According to HSE, a neutral Hf vacancy (Vac_{Hf}) in VHf₃C₄ (Pm-3m) (32-atom cell, μ_i = μ_i(pure element)) (remark: doubtful: it includes the strain energy of another functional's geometry) has a formation energy of 7.4 eV.

According to r2SCAN+rVV10, a neutral W-on-Te antisite (W_{Te}) (site 1 of 3) in W₃NbS₅Te₃ (P3m1) (36-atom cell, μ_i = μ_i(pure element)) has a formation energy of 4.2 eV.

At the r²SCAN level, a neutral Fe-on-Ni antisite (Fe_{Ni}) (site 4 of 4) in Ni₄Pd₂FeMn (Pmm2) (32-atom cell, μ_i = μ_i(pure element)) shows a formation energy of 0.2 eV.

At the HSE level, a neutral Mn vacancy (V_{Mn}) in MnCuYGe₂ (I-4m2) (25-atom cell, μ_i = μ_i(pure element)) (remark: doubtful: it includes the strain energy of another functional's geometry) shows a formation energy of 0.6 eV.

According to GGA-PBEsol, a neutral F vacancy (V_{F}) (3-fold site) in NiScF₅ (C2/c) (28-atom cell, μ_i = μ_i(pure element)) (remark: not the ground state) has a formation energy of 4.1 eV.

According to PET-MAD-S 1.6 (machine-learned potential), a neutral Ge-on-Sn antisite (Ge_{Sn}) (next to 3 C and 1 Ge) in Sn₂Si₆C₅Ge₃ (Pm) (32-atom cell, μ_i = μ_i(pure element)) has a formation energy of -0.4 eV.

At the r²SCAN level, a neutral Al-on-Fe antisite (Al_{Fe}) (next to 1 Al, 9 Fe and 4 Ga) in AlGa₂Fe₆ (C2/m) (27-atom cell, μ_i = μ_i(pure element)) shows a formation energy of 0.2 eV.

At the HSE06+D3(BJ) level, a neutral He interstitial in TlAu3O6 (C2/m) (30-atom cell, from the pure elements) (remark: doubtful: it includes the strain energy of another functional's geometry) shows a formation energy of 0.5 eV.